DFT results

Within HISS, Au5Ag4Sn (P3m1) is found to have a density of states within about 0.2 eV of the Fermi energy of 0.221 states/eV per atom.
Within PBEsol, MAX-phase Ti2GaN (ε = +2.25% along [0001], all other strain components zero) is found to have a density of states within about 0.2 eV of the Fermi energy of 0.416 states/eV per atom, an E_strained − E_unstrained of 5.769 meV atom⁻¹ and a uniaxial tensile stress (negative in compression) of 6.339 GPa.
V6Ni3Pt (Amm2) (under 12 GPa pressure) was studied in vdW-DF-cx, where its density of states within about 0.2 eV of the Fermi energy equals 0.930 states/eV per atom.
Mn2NiIn3 (P4/mmm) was studied in PBEsol, where its density of states within about 0.2 eV of the Fermi energy equals 0.642 states/eV per atom, its spin polarisation near the Fermi level equals -18.33 % and its highest spin magnetic moment among all atomic sites equals 3.104 μ_B.
Within LDA, Zr2Si (P63/mmc) is found to have a density of states within about 0.2 eV of the Fermi energy of 0.425 states/eV per atom.
MnCo2Pb (Fm-3m) (at the lattice parameters of MnCo2Sn) was studied in rSCAN, where its density of states within about 0.2 eV of the Fermi energy equals 0.411 states/eV per atom, its average electron speed at the Fermi level equals 5.326 10⁵ m/s, its spin polarisation near the Fermi level equals 16.99 % and its highest spin magnetic moment among all atomic sites equals 3.460 μ_B.
Within r²SCAN+rVV10, Hf2ZrCrN4 (Pmmm) is found to have a density of states within about 0.2 eV of the Fermi energy of 0.300 states/eV per atom, a spin polarisation near the Fermi level of 3.51 % and a highest spin magnetic moment among all atomic sites of 2.986 μ_B.
Within PBEsol, Ti3Co4Ag (R-3m) is found to have a density of states within about 0.2 eV of the Fermi energy of 0.804 states/eV per atom, a G_VRH of 46.87 GPa, an isotropic Young's modulus in the Voigt–Reuss–Hill (VRH) scheme of 130.2 GPa, an elastic constant C11 of 292.8 GPa, an elastic constant C12 of 163.1 GPa and an elastic constant C13 of 140.8 GPa.
Within optB88-vdW, V3Ru3Ga2 (R3m) (remark: doubtful: the average over energy may be far from the value at the Fermi level itself, and can even change the other way) is found to have a density of states within about 0.2 eV of the Fermi energy of 0.669 states/eV per atom.
Within AM05, AuPd2CuSn2 (P3m1) is found to have a density of states within about 0.2 eV of the Fermi energy of 0.312 states/eV per atom.
Within r²SCAN-L, ReNb2S3Se3 (P3m1) is found to have a density of states within about 0.2 eV of the Fermi energy of 0.927 states/eV per atom.
Within LDA, ZrSiC2 (Pmc21) is found to have a density of states within about 0.2 eV of the Fermi energy of 0.058 states/eV per atom.
TaCo2 (Fd-3m) (under 3 GPa pressure) was studied in HSE06, where its density of states within about 0.2 eV of the Fermi energy equals 0.806 states/eV per atom, its spin polarisation near the Fermi level equals 14.67 % and its highest spin magnetic moment among all atomic sites equals 1.480 μ_B.
MnAu4Mg3 (I4/mmm) (+2.25% (001) biaxial strain) was studied in PBEsol+SOC, where its density of states within about 0.2 eV of the Fermi energy equals 0.353 states/eV per atom, its highest spin magnetic moment among all atomic sites equals 3.818 μ_B and its magnitude of the largest atomic orbital magnetic moment equals 0.037 μ_B.
Within N12, Mo3Te2S2 (C2/m) is found to have a density of states within about 0.2 eV of the Fermi energy of 0.711 states/eV per atom.
HfPd2Se6 (C2/m) (-1% biaxial strain in the (010) plane) was studied in r²SCAN-L, where its density of states within about 0.2 eV of the Fermi energy equals 0.107 states/eV per atom.
YNi2In (P63/mmc) was studied in LDA, where its density of states within about 0.2 eV of the Fermi energy equals 0.659 states/eV per atom.
Hf4TlGaN2 (P-6m2) was studied in HSE06, where its density of states within about 0.2 eV of the Fermi energy equals 0.239 states/eV per atom.
Hf2Ir2Co2InGa (P-4m2) (+2% (001) biaxial strain, out-of-plane dimension fixed) was studied in PBEsol, where its density of states within about 0.2 eV of the Fermi energy equals 0.617 states/eV per atom, its E_strained − E_unstrained equals 16.22 meV atom⁻¹ and its average in-plane normal stress (+ tensile, − compressive) equals 8.311 GPa.
TaNi6Ga (P4/mmm) was studied in LDA (VWN), where its density of states within about 0.2 eV of the Fermi energy equals 0.211 states/eV per atom.
Y3Pd2In3 (P-62m) (-2.4% (0001) biaxial strain, out-of-plane dimension fixed) was studied in r2SCAN, where its density of states within about 0.2 eV of the Fermi energy equals 0.573 states/eV per atom, its E_strained − E_unstrained equals 17.09 meV atom⁻¹ and its average in-plane normal stress (+ tensile, − compressive) equals -5.089 GPa.
GeC (P21/m) (under 2.5 GPa pressure) was studied in r2SCAN, where its density of states within about 0.2 eV of the Fermi energy equals 0.123 states/eV per atom.
NbRu2Mg (Fm-3m) was studied in HSE06, where its density of states within about 0.2 eV of the Fermi energy equals 0.531 states/eV per atom and its average electron speed at the Fermi level equals 5.497 10⁵ m/s.
Within BLYP, PtCu5 (P4/mmm) is found to have a density of states within about 0.2 eV of the Fermi energy of 0.328 states/eV per atom.